DFT results

HSE predicts that the Ni_Ir defect in Ba1 Ir1 O5 (P-1, No. 2) (site fraction 1/4) (remark: doubtful: the cells may be in different spin or electronic states, so their differences needn't come from the stated change) has an electronic density of states near the Fermi level (within about 0.4 eV) of 0.007 states/eV per atom.

OFR2 gives the Ga_Au defect in Au2 In3 Sb1 (P-4m2, No. 115) (site fraction 1/8) an electronic density of states near the Fermi level (within about 0.4 eV) of 0.378 states/eV per atom.

SCAN+rVV10 predicts that the neutral P_Mn defect in Mn1 P1 Sr1 (P4/nmm, No. 129) (24 atoms/cell) (remark: doubtful) has an electronic density of states near the Fermi level (within about 0.4 eV) of 0.499 states/eV per atom, a spin polarization around the Fermi energy of -11.79 %, a total spin magnetic moment of the cell of 8.634 Bohr magnetons and a largest single-site spin moment (m_max) of 3.079 Bohr magnetons.

r²SCAN gives the Co_Pt defect (site 3 of 4) in Pd1 Pt9 Ti2 (P4/mmm, No. 123) (site fraction 1/18) an electronic density of states near the Fermi level (within about 0.4 eV) of 0.668 states/eV per atom, a spin polarization around the Fermi energy of -4.95 % and a largest single-site spin moment (m_max) of 2.013 Bohr magnetons.

HSE predicts that Al1 Hf1 Zr1 (P6₃/mmc, No. 194) has an electronic density of states near the Fermi level (within about 0.4 eV) of 0.697 states/eV per atom, an isotropic shear modulus μ (Hill approximation) of 63.35 GPa, an E_VRH of 160.1 GPa, an elastic constant C11 of 199.6 GPa, an elastic constant C12 of 101.7 GPa and an elastic constant C13 of 53.82 GPa.

r2SCAN+SOC predicts that the Rh_Au defect in L12-ordered Au₃Cu (site fraction 1/24) has an electronic density of states near the Fermi level (within about 0.4 eV) of 0.293 states/eV per atom.

LDA predicts that Au substituting for Zn (next to 2 Sc, 2 Y and 10 Zn) in YScZn6 (P4/mmm) (1 in 24) has an electronic density of states near the Fermi level (within about 0.4 eV) of 0.293 states/eV per atom.

HSE predicts that Ti2WNi (Cmmm) (remark: doubtful: the cells may be in different spin or electronic states, so their differences needn't come from the stated change) has an electronic density of states near the Fermi level (within about 0.4 eV) of 0.626 states/eV per atom, an isotropic shear modulus μ (Hill approximation) of 58.99 GPa and an E_VRH of 159.7 GPa.

GGA-PBEsol predicts that the Fe_Pt defect in Mg2 Pt1 Sr1 (R3m, No. 160) (site fraction 1/8) has an electronic density of states near the Fermi level (within about 0.4 eV) of 0.641 states/eV per atom, a spin polarization around the Fermi energy of -11.97 %, a total spin magnetic moment of the cell of 1.994 Bohr magnetons and a largest single-site spin moment (m_max) of 2.413 Bohr magnetons.

GGA-PBEsol gives the Mo_Ni defect in L10 NiPt (P4/mmm, No. 123) (site fraction 1/16) an electronic density of states near the Fermi level (within about 0.4 eV) of 1.436 states/eV per atom, a spin polarization around the Fermi energy of -30.85 %, a total spin magnetic moment of the cell of 12.73 Bohr magnetons and a largest single-site spin moment (m_max) of 0.682 Bohr magnetons.

r2SCAN+rVV10 predicts that the P_C defect (site 5 of 5) in C5 Ge1 Si6 (Pm, No. 6) (10% P doping) has an electronic density of states near the Fermi level (within about 0.4 eV) of 0.113 states/eV per atom.

r²SCAN predicts that Au substituting for W in hexagonal WC (P-6m2) (1 in 18) has an electronic density of states near the Fermi level (within about 0.4 eV) of 0.201 states/eV per atom.

GGA-PBEsol predicts that the neutral Va_Mo defect in Fe1 Mo1 V6 (Pm-3, No. 200) (32 atoms/cell) has an electronic density of states near the Fermi level (within about 0.4 eV) of 1.155 states/eV per atom.

r2SCAN+SOC predicts that the Y_Zr defect (site 3 of 3) in Ru1 Zr5 (P4/mmm, No. 123) (site fraction 1/20) has an electronic density of states near the Fermi level (within about 0.4 eV) of 1.081 states/eV per atom.

r2SCAN+rVV10 gives the Ni_Pt defect (site 3 of 4) in Hf1 Pt9 Zn2 (P4/mmm, No. 123) (site fraction 1/18) an electronic density of states near the Fermi level (within about 0.4 eV) of 0.678 states/eV per atom.

HSE predicts that Al2 Fe1 Mn1 (P4/mmm, No. 123) has an electronic density of states near the Fermi level (within about 0.4 eV) of 0.308 states/eV per atom, a spin polarization around the Fermi energy of -43.05 % and a largest single-site spin moment (m_max) of 3.639 Bohr magnetons.

HSE12 gives Hf2 N1 O1 Zr6 (Fm-3m, No. 225) an electronic density of states near the Fermi level (within about 0.4 eV) of 0.557 states/eV per atom.

GGA-PBEsol gives Hf1 Ni1 (P31m, No. 157) an electronic density of states near the Fermi level (within about 0.4 eV) of 0.923 states/eV per atom.

optPBE-vdW gives hcp Ag (P63/mmc) an electronic density of states near the Fermi level (within about 0.4 eV) of 0.275 states/eV per atom.

r²SCAN predicts that the neutral Oᵢ defect in In3 Na1 (Pm-3m, No. 221) (32 atoms/cell) has an electronic density of states near the Fermi level (within about 0.4 eV) of 0.370 states/eV per atom.

GGA-PBEsol gives the P_N defect in potassium nitride (P6₃/mcm, No. 193) (25% P doping) an electronic density of states near the Fermi level (within about 0.4 eV) of 0.763 states/eV per atom.

rVV10 gives Sc5 Si3 (P6₃/mcm, No. 193) an electronic density of states near the Fermi level (within about 0.4 eV) of 0.699 states/eV per atom.

GGA-PBEsol predicts that the P_C defect in C1 Mg2 N1 Ti4 (P-3m1, No. 164) (site fraction 1/4) has an electronic density of states near the Fermi level (within about 0.4 eV) of 0.703 states/eV per atom.

HSEsol predicts that the neutral v_Cu defect (5-fold site) in Cu3 Ga4 La1 (P4/mmm, No. 123) (32 atoms/cell) has an electronic density of states near the Fermi level (within about 0.4 eV) of 0.362 states/eV per atom.

r2SCAN+SOC predicts that the K_La defect in B1 Co2 La1 P1 (I4mm, No. 107) (site fraction 1/5) has an electronic density of states near the Fermi level (within about 0.4 eV) of 0.519 states/eV per atom.

HSE predicts that Sc3GaO (Pm-3m) has an electronic density of states near the Fermi level (within about 0.4 eV) of 0.518 states/eV per atom.

vdW-DF-C09 predicts that the Pd_Ni defect (next to 8 Al, 4 Ir, 1 Ni and 1 Pt) in Al4 Ir1 Ni2 Pt1 (Cm, No. 8) (site fraction 1/8) has an electronic density of states near the Fermi level (within about 0.4 eV) of 0.428 states/eV per atom.

rVV10 predicts that Pt1 S1 Te3 Ti1 (P3m1, No. 156) has an electronic density of states near the Fermi level (within about 0.4 eV) of 0.674 states/eV per atom, a spin polarization around the Fermi energy of 19.23 % and a largest single-site spin moment (m_max) of 0.222 Bohr magnetons.

rVV10 predicts that the Cl_S defect (next to 3 Mo) in Mo3 Nb1 S4 Se4 (Pmm2, No. 25) (site fraction 1/16) has an electronic density of states near the Fermi level (within about 0.4 eV) of 0.303 states/eV per atom.

GGA-PBEsol predicts that the Hg_Ga defect in Co1 Ga1 U1 (P-62m, No. 189) (11.1% Hg doping) has an electronic density of states near the Fermi level (within about 0.4 eV) of 1.543 states/eV per atom, a spin polarization around the Fermi energy of 37.88 %, a total spin magnetic moment of the cell of 8.665 Bohr magnetons and a largest single-site spin moment (m_max) of 1.158 Bohr magnetons.

HSE gives Pd5 V2 (C2/c, No. 15) an electronic density of states near the Fermi level (within about 0.4 eV) of 0.459 states/eV per atom, a spin polarization around the Fermi energy of 23.11 % and a largest single-site spin moment (m_max) of 2.092 Bohr magnetons.

OFR2 gives the neutral v_Sn defect (4-fold site) in Au2 Sn3 (P6₃/mmc, No. 194) (40 atoms/cell) an electronic density of states near the Fermi level (within about 0.4 eV) of 0.413 states/eV per atom.